Calculations on AgIrLa2 (P21/m) with r²SCAN yield an elastic constant C11 of 68.9 GPa, an elastic constant C12 of 55.0 GPa, an elastic constant C13 of 37.3 GPa, an elastic constant C22 of 81.0 GPa, an elastic constant C23 of 55.6 GPa and an elastic constant C33 of 71.4 GPa. Calculations on GaFeZr4 (P4/mcc) with r²SCAN yield an elastic constant C11 of 165 GPa, an elastic constant C12 of 88.3 GPa, an elastic constant C13 of 78.7 GPa, an elastic constant C33 of 164 GPa, an elastic constant C44 of 48.6 GPa and an elastic constant C66 of 18.2 GPa. Calculations on Cu4P3Se4 (P-1) with r²SCAN yield an elastic constant C44 of 29.4 GPa, an elastic constant C55 of 23.1 GPa, an elastic constant C66 of 18.0 GPa, an elastic constant C14 of -2.2 GPa, an elastic constant C15 of -8.8 GPa and an elastic constant C16 of 4.8 GPa. With r²SCAN, we obtain for Zn5Co3 (Cmmm) an elastic constant C11 of 171 GPa, an elastic constant C12 of 120 GPa, an elastic constant C13 of 120 GPa, an elastic constant C22 of 167 GPa, an elastic constant C23 of 117 GPa and an elastic constant C33 of 171 GPa. Calculations on C8H14K2O12 (P21/c) with r²SCAN+rVV10 yield an elastic constant C46 of -1.7 GPa. Calculations on Sr-åkermanite (MgSr2Si2O7) with r²SCAN yield an elastic constant C11 of 162 GPa, an elastic constant C12 of 72.3 GPa, an elastic constant C13 of 58.9 GPa, an elastic constant C33 of 151 GPa, an elastic constant C44 of 43.7 GPa and an elastic constant C66 of 59.2 GPa. Calculations on V2Hf2GeSi (P4mm) with r²SCAN yield an elastic constant C11 of 224 GPa, an elastic constant C12 of 179 GPa, an elastic constant C13 of 93.7 GPa, an elastic constant C33 of 338 GPa, an elastic constant C44 of 113 GPa and an elastic constant C66 of 167 GPa. With r²SCAN, we obtain for Ni2NdAs2 (P4/nmm) an elastic constant C11 of 198 GPa, an elastic constant C12 of 88.5 GPa, an elastic constant C13 of 97.0 GPa, an elastic constant C33 of 205 GPa, an elastic constant C44 of 70.2 GPa and an elastic constant C66 of 47.7 GPa. With r²SCAN+U, we obtain for Mn6O5F7 (P1) an elastic constant C11 of 107 GPa, an elastic constant C12 of 84.6 GPa, an elastic constant C13 of 82.4 GPa, an elastic constant C22 of 181 GPa, an elastic constant C23 of 95.6 GPa and an elastic constant C33 of 230 GPa. With r²SCAN, we obtain for Al4Y4O11 (P1) an elastic constant C44 of 158 GPa, an elastic constant C55 of 138 GPa, an elastic constant C66 of 95.5 GPa, an elastic constant C14 of 2.0 GPa, an elastic constant C15 of -3.5 GPa and an elastic constant C16 of 9.1 GPa. With r²SCAN, we obtain for Pd2Ni2Ti3As4 (Pm) an elastic constant C46 of -0.7 GPa. Calculations on C8H10N4NiO6S2 (P-1) with r²SCAN+rVV10 yield an elastic constant C24 of -14.3 GPa, an elastic constant C25 of 3.5 GPa, an elastic constant C26 of -9.5 GPa, an elastic constant C34 of -15.3 GPa, an elastic constant C35 of -9.0 GPa and an elastic constant C36 of 0.9 GPa.